Computed values

elementary step CHOH* → CH* + OH* over Al/Cu-terminated CuAl2(101) (θ phase) by rev-vdW-DF2 -> dTS(C-O), breaking bond 2.07 Å, magnitude of the TS imaginary frequency with the slab atoms held fixed 271 cm-1, net Bader charge on the adsorbate in the activated complex -1.54 e, ZPE difference between transition state and initial state -0.08 eV
CH3OH* decomposition into CH3* and OH* on the Mo(321) surface carrying 1.8 acac groups per nm², 1.67 nm² cell, acac: acetylacetonate by rev-vdW-DF2 (remark: the layer has a lower arrangement that the search missed; the program warned about an electronic state) -> dTS(C-O), breaking bond 2.01 Å, magnitude of the TS imaginary frequency with the slab atoms held fixed 488 cm-1, net Bader charge on the adsorbate in the activated complex -0.35 e, ZPE difference between transition state and initial state -0.12 eV
surface reaction CH3OH* → CH3* + OH* on Rh(111) precovered with 1.9 (EtCp)/nm², lateral cell area: 1.57 nm² by rev-vdW-DF2 -> dTS(C-O), breaking bond 1.95 Å, magnitude of the TS imaginary frequency with the slab atoms held fixed 598 cm-1, net Bader charge on the adsorbate in the activated complex -0.24 e, ZPE difference between transition state and initial state -0.10 eV
surface reaction OC(O)CFO_ads → CFC(O)O_ads + O_ads on single-crystal Ir(100) by rev-vdW-DF2 -> dTS(C-O), breaking bond 1.94 Å, magnitude of the TS imaginary frequency with the slab atoms held fixed 362 cm-1, net Bader charge on the adsorbate in the activated complex -1.16 e, ZPE difference between transition state and initial state -0.08 eV